formula  case  functional  remark  result
reaction H2O2 + GeH(OH)2(SiH3) → H2O + Ge(OH)3(SiH3) in aqueous solution  1 M in pure H2O, no dissociation, no explicit solvent waters  DLPNO-CCSD(T)/CBS//B3LYP-D4 plus ωB97M-V/SMD solvation  checked against only a few measurements  Gibbs free energy change for the reaction at 25 °C -393.2 kJ mol⁻¹
hexagonal germanium dioxide  Ga-on-Ge substitution (Ga_Ge), Δμi = 0 for all elements, relative to the elemental phases  HSE06 hybrid DFT  not checked against measurements  formation energy with the Fermi level at midgap 1.22 eV; stable charge state q at midgap EF -1 e; energy of formation for net charge 0 with the electron chemical potential at the VBM 2.53 eV; energy of formation for net charge -1 with the electron chemical potential at the VBM 4.14 eV
substrate-free 1L black phosphorus (phosphorene) with one adsorbed N atom  -  HSE06 hybrid DFT  the same atoms are lower as another defect; such sites, shapes and spins missed their lab check  total magnetic moment (spin only) in charge state +1 0.0 μ_B; d(N–P) to the nearest neighbour at q = +1 1.63 Å; N atom height h relative to the outer atomic plane of the sheet at charge +1 0.59 Å; net atomic charge of N from Bader analysis, charge state +1 -2.01 e; total magnetic moment (spin only) in charge state 0 1 μ_B; d(N–P) to the nearest neighbour at q = 0 1.60 Å
TS for gas-phase activation of SiH2Cl2 by Ru(CH2CHCHCH2)(CO)2 via oxidative addition to form RuH(CH2CHCHCH2)(SiHCl2)(CO)2  step 2 of 2 along the singlet reaction coordinate  ωB97X-D3(BJ)  -  Si–H distance (bond broken in the reaction) 2.02 Å; bond order (Mayer) of the Si–H bond broken on going from reactants to products 0.18; distance between the Ru and Si atoms that become bonded in the reaction 2.36 Å; Mayer bond order for the ruthenium–silicon bond established in the course of the reaction 0.83; distance between the Ru and H atoms that become bonded in the reaction 1.60 Å; Mayer bond order for the ruthenium–hydrogen bond established in the course of the reaction 0.64
wurtzite beryllium oxide  Li-on-Be substitution (Li_Be), energetically preferred configuration in each charge state  DD-r2SCAN  not checked against measurements  min eig(Pij), elastic dipole tensor, q = -1, EF − E_VBM = 0 (positive for expansion) 2.5 eV; intermediate principal component of the defect elastic dipole in charge state -1, Fermi energy at the valence-band maximum, positive for a defect that expands the host 9.9 eV; highest principal component of the elastic dipole tensor, P_max (charge state -1, Fermi level at the valence band maximum, positive for expansion of the host) 9.9 eV
HfO2:Te (Pca2₁, Te on 6.25% of cation sites)  fully relaxed, one Hf30Te2O64 SQS, uniform switching through the tetragonal P4_2/nmc structure  DFT-LDA  not checked against measurements; the tetragonal structure is distorted  switching barrier Eb 94.6 meV per formula unit; reaction energy of polarization switching, E_final − E_initial, without dopant rearrangement 2.1 meV per formula unit; switched charge density along c divided by two (Ps) 52.7 μC/cm2
B2 nickel monoaluminide  -  r2SCAN + Boltzmann transport with electron-phonon scattering  this method missed its lab check  electron-phonon resistivity ρe-ph at T = 295 K 5.29 μΩ cm; electron mean free path at 295 K, ρλ/ρph 13.8 nm
the aqueous reaction CH3COOH + Si(OH)3(OSiF(OH)2) → SiF(OH)2(OC(O)(CH3)) + Si(OH)4  undissociated molecules at 1 mol/L in pure water, no explicit solvent  ωB97M-V/SMD//B3LYP-D4  checked against only a few measurements  Gibbs free energy change for the reaction at 25 °C 29.6 kJ mol⁻¹; electronic reaction energy ΔE 31.7 kJ mol⁻¹
6-atom Ni cluster on hydroxylated α-Al2O3(0001), with 15.3 bridging OH per nm²  lowest-energy isomer identified, without surface reaction  HSE06+D3(BJ)//r2SCAN+rVV10  the same calculation in r2SCAN+rVV10 missed its lab check; the flat form isn't level  average adatom–adatom binding energy per atom of the cluster, isolated-adatom reference (positive = attractive) 1.24 eV; cluster binding energy per atom with respect to atoms in vacuum (> 0 if bound) 2.26 eV; dissociation energy into adsorbed 4-atom and 2-atom clusters 2.62 eV
amorphous phase of InGaZnO4 (3 K/ps quench)  Zn atom (bonded to 4 O; 2.84 Å from the defect) at an O vacancy holding two H (charge 0; as two H on metals; the missing O was bonded to 1 In, 1 Ga and 1 Zn; nearest metals Zn at 2.1 Å, In at 2.1 Å, Zn at 2.7 Å, Ga at 3.0 Å and Ga at 3.1 Å)  LAK on r2SCAN geometries  such values missed their lab check; a learned potential made the glass  zinc-67 quadrupolar coupling C_Q 22.1 MHz
the gas-phase dissociation IrCl3 → IrCl2 + Cl  -  CCSD(T)//ωB97X-D3(BJ)  not checked against measurements  bond cleavage energy at 0 K 2.39 eV
wurtzite cadmium selenide  Zn interstitial defect (Zn_i)  DD-RSH-CAM  a lower state may be missing; the guest may have taken a host atom's site; spin-orbit coupling matters here, and is left out; this method missed its lab check  (2+/0) thermodynamic transition level above the valence band edge 2.00 eV; (2+/0) thermodynamic transition level below the conduction band edge 0.11 eV